Calculated properties

Sn2SiGeO8 (space group Pmmm) by SevenNet-0+D3(BJ) (machine-learned potential) (remark: doubtful: the cell and its end members may not have kept one structure) -> energy of mixing from SnGeO4 and SnSiO4 in the Pmmm structure -4.937 meV/atom